According to r2SCAN+D3(BJ), the monoclinic Y2V2O7 (110) surface in #12 (thickness t = 5.3 Å) has a net magnetic moment μ of 0.18 μB/atom.